Simulation summary

When a Zn atom (bonded to 5 O; to 4 O without the defect; 3.87 Å from the defect) at an O vacancy holding two H (charge 0; as two H on metals; the missing O was bonded to 2 Ga and 1 Zn; nearest metals Ga at 1.8 Å, Zn at 2.0 Å, Zn at 3.0 Å, Zn at 3.1 Å and Ga at 3.2 Å) in amorphous Ga-Zn oxide (Ga:Zn = 1:1) is calculated with HSE06 on r²SCAN geometries (remark: such values missed their lab check; a learned potential made the glass; includes a lasting rearrangement of the glass), the quadrupole coupling C_Q of ⁶⁷Zn is 29.1 MHz.